First-principles data

RbCuBr3 [Pbcn]
functional: r²SCAN
theoretical band gap Eg: 0.76 eV